First-principles data

Formula  Symmetry  System  Method  Remark  Result  measured
Cu1 Mg1 O3  R-3  neutral V_O, 40-atom supercell, elemental reference states  MACE-MPA-0+D3(BJ) (machine-learned potential)  -  ΔE_f 0.7 eV  -
Ge1 Sn1 Te2  Cm  (010) face, thickness t = 6.4 Å  HSE03  -  theoretical minimum direct band gap 0.721 eV  -
In2 N4 Sc1 Y1  Pmmm  Mg_Y, 1 in every 4 substituted  GGA-PBEsol  -  energy of substitution 2.8 eV  -
C3 N1 Ta2 V2  Fmm2  -  GGA-PBE  -  density of states N(E) averaged over approximately E_F ± 0.4 eV 0.790 states/eV per atom; TaVN2–TaVC2 mixing energy (Pmm2 endmembers as reference) 1.881 meV/atom  -
cubic strontium fluoride  -  (111) face, thickness t = 10.1 Å  rev-vdW-DF2  -  valence band maximum below the vacuum level 7.9 eV  SrF2 (Fm-3m): ionisation energy 10.96 eV (printed as work function, counted from valence band top)
tetragonal SRO  I4/mcm  -  GGA-PBE  -  ΔH_f -1.8 eV/atom  -
Co1 In2 N2 Ti5  I4/mmm  Zr_Ti (site 2 of 2), 5% Zr-doped  GGA-PBEsol  not the ground state  cell length a 5.895 Å; cell parameter along the c axis 7.988 Å; doped-site bond distance d_avg, averaged over the 2 nearest neighbours 2.192 Å; ΔV_atom/V_atom 1.126 %  -
Ta2NbC3  P-62m  (10-11) surface, 5.0 Å film  GGA-PBEsol  -  theoretical energy band gap 0.0 eV  -
Cd1 Li1 Pd5 Pt1  P4/mmm  -  GGA-PBE  doubtful: it includes the strain energy of another functional's geometry  LiPt6Cd–LiPd6Cd mixing energy (P4/mmm endmembers as reference) -19.93 meV/atom  -
CdHgTe2  Pmc21  (110) surface, 11.9 Å film  GGA-PBEsol  -  valence band maximum below the vacuum level 5.1 eV  -
Pb4 S2 Se3 Sn1  C2/m  neutral O_i, 30-atom supercell, elemental reference states  r²SCAN  -  ΔE_f -0.4 eV  -
Be3 S2 Te2 Zn1  R3m  (11-20) face, thickness t = 9.6 Å  GGA-PBE  -  conduction band minimum below the vacuum level 3.6 eV  -
Al6 Nb1 Ta1  C2/m  -  vdW-DF  doubtful: it includes the strain energy of another functional's geometry  ΔH_f -0.3 eV/atom  -
TiNbGe4  F222  -  GGA-PBE  -  ΔH_f -0.4 eV/atom  -
4H-silicon carbide  -  (10-10) face, H-terminated 8.0 Å slab  DFT-LDA  -  valence band maximum below the vacuum level 5.0 eV  -
stannite copper cadmium germanium selenide  I-42m  (100) face, thickness t = 5.7 Å  GGA-PBEsol  -  conduction band minimum below the vacuum level 4.5 eV  -
Ag1 Cu1 In4  I422  neutral V_In, supercell size: 24 atoms  GGA-PBEsol  -  mean outward displacement of first-shell atoms from the defect site -0.052 Å; maximum displacement of a host atom from its unrelaxed position 0.312 Å  -
Ba3 K2 Sr3  R3m  (11-20) face, thickness t = 10.6 Å  GGA-PBE  -  surface energy 0.2 J/m2  -
Ge1 Mg4 O8 Si1  P3m1  neutral V_Mg (site 2 of 2), supercell size: 28 atoms  GGA-PBEsol  -  total spin magnetic moment of the cell 2 μB; largest atomic spin magnetic moment 0.297 μB  -
Br1 Cl1 Cs1 Tl1  P4mm  -  GGA-PBE  -  cell length a 4.855 Å; cell parameter along the c axis 7.305 Å; density 4.364 g/cc; mean NN distance 3.210 Å; shortest nearest-neighbor distance 2.967 Å  -
La1 Lu1  P-6m2  -  GGA-PBEsol  -  bulk modulus B 35 GPa  -
As1 P1 Si2  Cm  -  PBE+D4  doubtful  average electron effective mass 0.37 m₀  -
N2 Ru1 W1  P3m1  (11-20) face, thickness t = 4.2 Å  GGA-PBE  doubtful: it includes the strain energy of another functional's geometry  surface energy 1.4 J/m2  -
HfZrO4 (HZO)  P2_1/m  -  GGA-PBE  -  average volume per atom 11 Å3/atom  -